Simulation summary

Calculations on PdAu2F6 (P-1) with r²SCAN+rVV10 yield a valence band DOS mass of 6.8 m_e, an effective DOS Nv (T = 300 K) of 4.5e+20 per cm³ and a splitting of the top two valence bands of 0.44 eV.
Calculations on GdTeBr (Pmmn) with r²SCAN+rVV10 yield a valence band DOS mass of 1.2 m_e, an effective DOS Nv (T = 300 K) of 3.2e+19 per cm³ and a VB1–VB2 splitting in the spin channel of the VBM of 0.32 eV.
Calculations on Pr4O3I4 (Pmm2) with r²SCAN+rVV10 yield a valence band DOS mass of 8.6 m_e, an effective DOS Nv (T = 300 K) of 6.3e+20 per cm³ and a splitting of the top two valence bands of 2.67 eV.
Calculations on ZrGeTe3Se (Cmc21) with r²SCAN+rVV10 yield a valence band DOS mass of 0.82 m_e, an effective DOS Nv (T = 300 K) of 1.9e+19 per cm³ and a splitting of the top two valence bands of 0.00 eV.
With r²SCAN+rVV10, we obtain for LiAsO2 (P21/c) a valence band DOS mass of 6.5 m_e, an effective DOS Nv (T = 300 K) of 4.1e+20 per cm³ and a splitting of the top two valence bands of 0.01 eV.
With r²SCAN+rVV10, we obtain for C4H14Cl4HgN2 (P21/c) a valence band DOS mass of 2.9 m_e, an effective DOS Nv (T = 300 K) of 1.2e+20 per cm³ and a splitting of the top two valence bands of 0.00 eV.
Calculations on MoF4 (Fmmm) with r²SCAN+U+rVV10 yield a valence band DOS mass of 11 m_e, an effective DOS Nv (T = 300 K) of 8.8e+20 per cm³ and a VB1–VB2 splitting in the spin channel of the VBM of 0.92 eV.
Calculations on Te2S3Cl (P-1) with r²SCAN+rVV10 yield a valence band DOS mass of 2.0 m_e, an effective DOS Nv (T = 300 K) of 7.1e+19 per cm³ and a splitting of the top two valence bands of 0.37 eV.